Computed values

Ti<sub>2</sub>Rh(001) slab (#63), 4.3 Å slab | r²SCAN+D3(BJ)-ATM | electronic density of states near the Fermi level (within about 0.2 eV): 1.369 states/eV per atom
Nb4GeSe8 (C2/m), sheet, 1 layer | r²SCAN+rVV10 | electronic density of states near the Fermi level (within about 0.2 eV): 0.517 states/eV per atom
HfNbWC3 (P3m1) | vdW-DF2 | electronic density of states near the Fermi level (within about 0.2 eV): 0.353 states/eV per atom
Pt<sub>3</sub>Ni<sub>2</sub>Au (#123) | DFT-r2SCAN | electronic density of states near the Fermi level (within about 0.2 eV): 0.853 states/eV per atom | spin polarisation in the vicinity of the Fermi level: -57.31 % | largest local spin magnetic moment μ<sub>spin</sub>: 0.954 μ_B